Calculated properties

tetragonal In2SnS (I-42d), under biaxial strain of +1.5% in the (001) plane, other dimensions fixed by PBEsol (remark: without LO-TO splitting) → highest phonon wavenumber at q = 0 (without LO–TO splitting) 214 cm^-1
tetragonal Li2GaAlSe4 (I-42m) by PBEsol (remark: without LO-TO splitting) → highest phonon wavenumber at q = 0 (without LO–TO splitting) 398 cm^-1
tetragonal Zr3Cu2 (I4/mmm) by HSE06 (remark: without LO-TO splitting) → highest phonon wavenumber at q = 0 (without LO–TO splitting) 221 cm^-1
tetragonal ZrIr2Pt (P4/mmm) by PET-OMat-S (machine-learned potential) (remark: without LO-TO splitting) → highest phonon wavenumber at q = 0 (without LO–TO splitting) 196 cm^-1
orthorhombic BaSrBeAs2 (Cmc21) by HSE06 (remark: without LO-TO splitting) → highest phonon wavenumber at q = 0 (without LO–TO splitting) 520 cm^-1
La3YSc4Sb4 (I4mm), +5.4% shear strain between [001] and [100] by PBEsol (remark: without LO-TO splitting) → highest phonon wavenumber at q = 0 (without LO–TO splitting) 240 cm^-1
ZnCdH2O2F2 (Pm) by r2SCAN (remark: without LO-TO splitting) → highest phonon wavenumber at q = 0 (without LO–TO splitting) 3544 cm^-1
monoclinic Ta2CrMn2Fe (C2/m) by PBEsol (remark: without LO-TO splitting) → highest phonon wavenumber at q = 0 (without LO–TO splitting) 364 cm^-1
Hf2TaInC (P4/mmm) by SG4 (remark: without LO-TO splitting) → highest phonon wavenumber at q = 0 (without LO–TO splitting) 691 cm^-1
cubic TaNbVW (F-43m) by MACE-MPA-0 (machine-learned potential) (remark: without LO-TO splitting) → highest phonon wavenumber at q = 0 (without LO–TO splitting) 214 cm^-1
tetragonal YRh2PtB (P4/mmm) by PBEsol (remark: without LO-TO splitting) → highest phonon wavenumber at q = 0 (without LO–TO splitting) 590 cm^-1
trigonal Sr2SiN2F2 (P-3m1) by PET-MAD-S 1.6 (machine-learned potential) (remark: without LO-TO splitting) → highest phonon wavenumber at q = 0 (without LO–TO splitting) 1322 cm^-1